crystal, space group, case, method, remark, result
monoclinic HfO2, P21/c, "Ag on Hf's site, net spin 1 μB at charge -2 and 0 μB at charge -3", HISS, "such barriers missed their lab check, and real ones can be far lower", "classical barrier to electron trapping by the defect in charge state -2, from configuration-coordinate curves 0.58 eV; Marcus barrier for conduction-band electron capture by the -2 charge state 0.57 eV"
4H-silicon carbide, -, "Nb-on-Si substitution, quasi-cubic Si site, spin moment 1 μB in charge state 0 and 2 μB in charge state -1", HISS, "such barriers missed their lab check, and real ones can be far lower", "classical barrier to electron trapping by the defect in charge state 0, from configuration-coordinate curves 0.03 eV; Marcus barrier for conduction-band electron capture by the 0 charge state 0.02 eV"